Simulation summary

gas-phase dissociative ionization e⁻ + TaO(OH)(OtBu)2 → Ta(OH)(OtBu)2⁺ + O + 2 e⁻ by ωB97M-V//ωB97X-D3(BJ) (remark: not checked against measurements) => thermochemical threshold energy at 0 K 13.51 eV
reaction SiH<sub>3</sub>CH<sub>3</sub>* → SiH<sub>2</sub>CH<sub>3</sub>* + H* on Ni-terminated δ-Ni<sub>2</sub>Si(100) (axes b < a < c) precovered with 5.7 Cl per nm², 1.05 nm² cell by harmonic transition-state theory on r²SCAN+rVV10//rev-vdW-DF2 (remark: the same calculation in rev-vdW-DF2 missed its lab check on clean surfaces' barriers; the saddle is mainly another motion than the bond's breaking) => log10 of the forward rate constant in s⁻¹ (200 °C) 10.0, log10 of the forward rate constant in s⁻¹ (300 °C) 10.6, log10 of the forward rate constant in s⁻¹ (400 °C) 11.0, log10 of the reaction probability per collision from the gas (300 °C, if the layer doesn't block it) 0.0
an O vacancy near the interface of orthorhombic HfO2(100) on amorphous SiO2, 5.0 Å into the amorphous SiO2 from interface 1, total charge 0, reaction: Si-Si + a free H atom → Si• + H-Si, or a bridge of H by RPBE (remark: one path at one site in one model; an end point may not be fully relaxed; may include a change elsewhere in the stack; not checked against measurements) => energy of the transition state relative to the neutral site alone and a free H atom 0.18 eV, energy of the final state relative to the neutral site alone and a free H atom -1.23 eV
decomposition of adsorbed HCN to adsorbed CN and adsorbed H on silicon-terminated Mo<sub>3</sub>Si(110) with 17.7 preadsorbed silicon atoms per square nanometer, 1.35 nm² cell by harmonic transition-state theory on rev-vdW-DF2 (remark: this method missed its lab check on clean surfaces' barriers; the surface itself rearranges; the layer rearranges into a lower form than its reference; the search may have missed a lower arrangement of the layer; the saddle is mainly another motion than the bond's breaking) => log10 of the backward rate constant in s⁻¹ (300 °C, per site at unit coverages) 5.7
amorphous Ta<sub>2</sub>O<sub>5</sub> with 4.7 OH groups/nm², adsorbed product of the step O-Hf(NEtMe)3* + H2O → O-Hf(NEtMe)2(OH)* + HNEtMe (earlier: Hf(NEtMe)4 binds at O-H and loses NEtMe as HNEtMe), coverage 0.79 per nm² by r²SCAN on r²SCAN+rVV10 geometries (remark: one small patch, and a learned potential made the glass; the surface is metastable, as it has a lower form; the product may have lower forms) => shift of the vacuum level by the adsorbate (relative to the adsorbate-free surface) -0.09 eV
low-cristobalite SiO<sub>2</sub>(101) carrying 4.9 single silanol (≡Si–OH) sites per nm², etch step (*O)HfF3 + HF(g) + H2O(g) → *OH + HfF4(g) + H2O(g) (HF breaking the last Hf-O back bond, with H2O as the proton's relay; once the site has reacted with 2 HF; Hf in place of the reacting Si atom; the site also has a dative bond to *OH), 1.63 nm² cell by rev-vdW-DF2//r²SCAN+rVV10 (remark: r2SCAN+rVV10 missed its lab check on barriers; a barrierless path may exist; a higher saddle may lie on the way; the reference surface relaxed to a lower form; the saddle covers only a later part of the step; the saddle covers only part of the step) => reverse barrier (from the adsorbed products) 0.46 eV
product complex of the gas-phase ligand exchange Ta(N(CH3)2)5 + Si2H6 → TaH(N(CH3)2)4 + CH3N(CH3)SiH2SiH3, singlet by ωB97M-V//ωB97X-D3(BJ) (remark: not checked against measurements) => enthalpy at 298 K relative to the separated reactants -12.5 kJ/mol
AlN (aluminum nitride), complex of carbon on the nitrogen site and magnesium on the aluminum site (CN–MgAl), charge -1, spin 1/2, about C3v symmetry, nucleus: Al with 3 N at 1.89 to 1.92 Å and 1 C at 1.91 Å, 1.91 Å from the atom with the most spin, mean of 3 alike by PBEsol on HSE06 geometries => quadrupole coupling eQVzz/h of ²⁷Al -7.10 MHz, net spin on the atom (in its Voronoi cell) 0.011 electrons
amorphous In-Ga-Zn oxide (In:Ga:Zn = 3:1:1), In atom (bonded to 5 O; 2.89 Å from the defect) at interstitial H (charge +1; as a hydroxyl; nearest metals Zn at 2.4 Å, Zn at 2.4 Å, In at 2.7 Å, In at 2.9 Å and Ga at 3.0 Å) by r2SCAN (remark: such values missed their lab check, which had only other elements; a learned potential made the glass) => quadrupole coupling C_Q of ¹¹⁵In 166 MHz, field-gradient asymmetry η 0.37
surface reaction CH<sub>3</sub>CH<sub>2</sub>OH(ads) → CH<sub>3</sub>CH<sub>2</sub>O(ads) + H(ads) on Ir(111) precovered with 1.9 ethylcyclopentadienyl groups per nm², 1.61 nm² cell by r²SCAN+rVV10//rev-vdW-DF2 (remark: not checked against measurements) => reaction energy (each species adsorbed separately) 0.05 eV
TaB<sub>2</sub> (tantalum diboride) (P6/mmm), vacancy-assisted chromium migration, on Ta's site, paired with a vacancy of Ta by r2SCAN (remark: not checked against measurements; the ideal crystal is unstable in this method; activation energies built on it missed their lab check) => migration barrier (within the (001) plane) 5.49 eV, upper bound on the migration barrier (in all three dimensions) 8.28 eV, top of the highest hop in which the guest moves (above the lowest guest-vacancy pair) 2.74 eV
m-hafnium oxide, complex of barium on the hafnium site and fluorine on the oxygen site (BaHf–FO), charge 0, spin 1/2, on the O site with 3 Hf at a mean 2.08 Å, about C1 symmetry, nucleus: Ba with 1 F at 2.40 Å and 7 O at 2.40 to 3.25 Å, part of the defect, 4.43 Å from the atom with the most spin by r²SCAN on HSE06 geometries (remark: this charge is never the stable one) => quadrupole coupling eQVzz/h of ¹³⁷Ba -116 MHz, net spin on the atom (in its Voronoi cell) 0.024 electrons